{"formula": "Ti", "sg": "P63/mmc, #194", "case": "vacancy-mediated Rh diffusion, replacing titanium, with a titanium-site vacancy as its partner", "xc": "DFT-r2SCAN", "magnetic moment of Rh (in the lowest state) [μB]": 0.02, "relaxation volume (in the lowest state) [Å³]": -11.9, "shortest Rh-Ti distance (in the lowest state) [Å]": 2.62}
{"formula": "AlTi2N", "sg": "P63/mmc, #194", "case": "Rh_i diffusion", "xc": "DFT-r2SCAN", "magnetic moment of Rh (in the lowest state) [μB]": 0, "relaxation volume (in the lowest state) [Å³]": 12.2, "shortest Rh-Al distance (in the lowest state) [Å]": 2.25, "shortest Rh-Ti distance (in the lowest state) [Å]": 2.57}